{"compound": "aqueous ScCl2(H2O)-NHSc(OH)2(H2O)", "system": "before any attack on the bond shown by the dash", "method": "B3LYP-D4/C-PCM", "scandium–nitrogen separation along the bond to the leaving group [Å]": 2.129}